First-principles data

cubic intermetallic LiZrRhSn [F4̄3m]
functional: MGGAC
remark: doubtful
orientationally averaged effective hole mass (harmonic average): 0.916 m_e

Ir4As4TeS3 [R3]
functional: r²SCAN
orientationally averaged effective hole mass (harmonic average): 0.583 m_e
optical transition energy (median): 4.161 eV